Simulation summary

The reaction MoF6 → MoF4* + F* + F* (in which further bonds part too) on W (110), bare (1.13 nm² surface unit cell) was studied in optB88-vdW//r²SCAN+rVV10 (remark: not checked against measurements; other bonds change too), where its reaction energy before product desorption, relative to the separated reactants, with the surface annealed equals -5.07 eV.
BH$_{2}$Br* → BHBr* + H* on Mo(110) was studied in rev-vdW-DF2 (remark: not checked against measurements), where its reaction energy for separately adsorbed reactants and products equals -0.01 eV.
Within RPBE//rev-vdW-DF2, CH$_{2}$CHCCH* → CHCHCCH* + H* on Ru(10-15) (remark: not checked against measurements) is found to have a reaction energy for separately adsorbed reactants and products of -0.07 eV.
The etch step (*Si)2SiF2 → the surface without it + SiF2(g) (SiF2 leaving; once the site has reacted with 1 HF) on Si(111) with a full layer of H, one on each top Si atom (surface unit cell of 1.15 nm²) was studied in HSE06-D3(BJ)//r²SCAN+rVV10 (remark: r2SCAN+rVV10 missed its lab check on desorption), where its reaction energy with the separated products as the final state equals 3.26 eV.
Within PBE0-D3(BJ) on r²SCAN+rVV10 geometries, the reaction P-O + HCl → P-Cl + H-O of one molecule with one P-O bond in phosphosilicate glass (PSG) with P:Si = 1:8 (Si$_{32}$P$_{4}$O$_{74}$ model) (one bond selected for low E$_{TS}$, r = 1.6 Å, CN(attacked P) = 4 O, CN(leaving O) = 2 P, θ(P–O–P) = 133°) (remark: the same calculation in r2SCAN+rVV10 missed its lab check on reaction energies; the glass is a bond-switching model) is found to have a ΔE$_{rxn}$ (vs. free molecule + empty glass, negative = favourable) of 0.87 eV.
The reaction Hf(MeCp)2Me(OMe) → Hf(MeCp)2(OMe)* + Me* (Hf(MeCp)2Me(OMe) = methoxo(methyl)bis(methylcyclopentadienyl)hafnium) on Cu (111), bare (1.48 nm² surface unit cell) was studied in RPBE//r²SCAN+rVV10 (remark: not checked against measurements), where its ΔE$_{r}$ for forming the adsorbed products from the non-interacting reactants equals 1.60 eV.
The reaction MoCl5 → MoCl4* + Cl* at a full inhibitor layer of butylsilane (bound by SiH3(nBu) + H* → SiC4H11* + H2; 2.7 per nm²) on amorphous Al$_{2}$O$_{3}$ with 7.2 OH per 100 Å² of surface (1.11 nm² surface unit cell) was studied in optB88-vdW//r²SCAN+rVV10 (remark: not checked against measurements; one patch of a glass that a learned potential made; the slab has a lower form), where its ΔE$_{r}$ for forming the adsorbed products from the non-interacting reactants equals -0.80 eV.
The reaction O-Zr(NMe2)3* + NH3 → O-Zr(NH2)(NMe2)2* + HNMe2 (co-reactant's ligand exchange; following O-H* + Zr(NMe2)4 → O-Zr(NMe2)3* + HNMe2; the grafted Zr is bonded to one O and one OH of the surface) on α-cristobalite SiO$_{2}$(101) terminated by 4.9 non-geminal single silanol groups per nm² (surface cell area 1.63 nm²) was studied in ωB97M-V//r²SCAN+rVV10 (remark: not checked against measurements; other bonds change too), where its reaction energy after desorption of the gaseous product, relative to the separated reactants equals -1.00 eV, its reaction energy from separated reactants to adsorbed products, before desorption equals -2.00 eV and its product desorption energy equals 1.01 eV.